monoclinic I (iodine) in P2/c (-2% (001) biaxial strain) was studied in rVV10, where its total energy per atom referenced to zero strain equals 1.189 meV atom⁻¹ and its average in-plane stress (tensile positive) equals -0.229 GPa.

orthorhombic Cu2ZnSiS4 (copper zinc silicon sulfide) in Pmn21 (-1.5% (001) biaxial strain) was studied in r2SCAN meta-GGA, where its total energy per atom referenced to zero strain equals 4.437 meV atom⁻¹ and its average in-plane stress (tensile positive) equals -2.687 GPa.

Ga2AlNP2 in I-4m2 (+3% uniaxial strain along [001], other dimensions held) was studied in MS-PBEl, where its total energy per atom referenced to zero strain equals 6.717 meV atom⁻¹ and its uniaxial stress (tension positive) equals 4.238 GPa.

monoclinic SrY2F8 in C2/m (uniaxial strain ε = -1.5% along [001]) was studied in DFT (PBEsol), where its total energy per atom referenced to zero strain equals 1.270 meV atom⁻¹ and its uniaxial stress (tension positive) equals -2.097 GPa.

Within DFT (PBEsol), hexagonal KIF2 in P63/mmc (-1.5% (10-10) biaxial strain) is found to have a total energy per atom referenced to zero strain of 1.476 meV atom⁻¹ and an average in-plane stress (tensile positive) of -0.465 GPa.

Within PET-OMat-S (machine-learned potential), monoclinic ordered CuGaSe0.5Te1.5 in C2 (-3.6% (001) biaxial strain) is found to have a total energy per atom referenced to zero strain of 18.11 meV atom⁻¹ and an average in-plane stress (tensile positive) of -3.057 GPa.

Within DFT (PBEsol), BeCu2SiS4 in I-42m (+3% biaxial strain in the (100) plane) is found to have a total energy per atom referenced to zero strain of 10.64 meV atom⁻¹ and an average in-plane stress (tensile positive) of 3.410 GPa.

Within DFT (PBEsol), trigonal ordered LiSe0.75S0.25 in P3m1 ([0001], [11-20] shear strain component = +1.8%) is found to have a total energy per atom referenced to zero strain of 0.185 meV atom⁻¹ and a shear stress τ of 0.184 GPa.